Simulation summary

ferroelectric orthorhombic HfO2, Hf-site Sc complexed with Hf-site Al, charge -1, spin 1/2, about C1 symmetry, nucleus: Sc with 7 O at 2.04 to 2.57 Å, part of the defect, 2.57 Å from the atom with the most spin by DD-PBE0 on HSE06 geometries (remark: not checked against measurements; this charge is never the stable one; the electron may be partly the host's own) -> quadrupole coupling eQVzz/h of ⁴⁵Sc -19.7 MHz